Calculated properties

formula & case & method & d_min(C-Mo) [angstrom] & q_Bader(C solute) [e] & solute-induced expansion normal to the boundary (relative to the clean boundary) [angstrom] \\
\hline
C at the Σ5 (210)[001] symmetric tilt grain boundary in bcc Mo & interstitial, 1.13 solute atoms per nm² & r²SCAN & 2.22 & -1.53 & 0.03 \\